Within r²SCAN+rVV10, Pm-3m HfIr3(100) on Pmn21 Cu2MgSiS4(010) (remark: this method failed a lab check: work of separation) is found to have a work of separation of 1.90 J/m².